* α-cristobalite SiO<sub>2</sub>(101) surface with 4.9 single silanols/nm², etch step (*O)3Si(NH2) + HF(g) → (*O)3SiF + NH3(g) (HF replacing NH2), 1.63 nm² slab model: HSE06-D3(BJ)//r2SCAN+rVV10 with a ωB97M-V cluster correction (remark: not checked against measurements) adsorption energy E<sub>ads</sub> before reaction (negative = exothermic) -0.72 eV, net energy change from isolated reactants to isolated products -0.68 eV, reaction energy ΔE<sub>r</sub> (free reactants to adsorbed products, desorption excluded) -0.99 eV, energy required to desorb the volatile reaction product 0.31 eV